Within LDA on r²SCAN+rVV10 geometries, a substrate-free ultrathin film of anatase-type TiO₂ (parent space group I41/amd, (112) orientation, 6 cation layers) (biaxial strain ε = -2%, bare surfaces) (remark: not checked against measurements; these methods wrongly put other TiO2 phases below rutile) is found to have an energy relative to the bulk rutile (P42/mnm) phase without strain of 305.8 meV per cation and an energy of the equally strained crystal that it was cut from relative to the bulk rutile (P42/mnm) phase without strain of -33.1 meV per cation.